Crystal & Space group & Case & Method & Result \\
\hline
Ba4Ti2PtO10 & Cmce & neutral Li interstitial, 34-atom cell & PBE & total magnetic moment per cell 1 μ_B; maximum site-projected spin moment 0.446 μ_B \\
orthorhombic Cd₆S₄TeSe & C222 & - & MACE-MPA-0 (machine-learned potential) & polycrystalline shear wave velocity 1.688 km s⁻¹; Debye temperature from elastic constants 185.3 K \\
rhombohedral boron carbide & R-3m & neutral vacancy on the C sublattice (2-fold site), supercell of 60 atoms, under carbon-rich conditions & PBEsol & defect formation energy 0.54 eV \\
trigonal Zr₂CN & P-3m1 & Cl on the C site (site 2 of 2), site fraction 1/9 & PBE & lattice parameter along the a axis 3.319 Å; c 16.21 Å; doped-site bond distance d_avg, averaged over the 6 nearest neighbours 2.568 Å; relative change in volume per atom 2.098 % \\